We ran DFT (PBE) on SnTiS<sub>4</sub> (P-4m2) (on the lattice of HfSnS4) (remark: doubtful) and found that its DOS near E<sub>F</sub> (about ±0.2 eV) is 0.095 states/eV per atom.

We ran r2SCAN+rVV10 on ordered Ga<sub>0.5</sub>Al<sub>0.5</sub>Sb (Cm) (-1% biaxial strain in the (001) plane) and found that its DOS near E<sub>F</sub> (about ±0.2 eV) is 0.375 states/eV per atom.

We ran RPBE on WRu2 (P-3m1) (on the lattice of WMo2) and found that its DOS near E<sub>F</sub> (about ±0.2 eV) is 1.008 states/eV per atom and its average Fermi velocity is 3.445 10⁵ m/s.

When FeMgO<sub>2</sub> (P4/mmm) is calculated with DFT (LDA), the DOS near E<sub>F</sub> (about ±0.2 eV) is 0.463 states/eV per atom, the average Fermi velocity is 3.793 10⁵ m/s, the electron spin polarization in an energy window around E<sub>F</sub> is -58.87 % and the maximum local spin moment is 2.314 μB.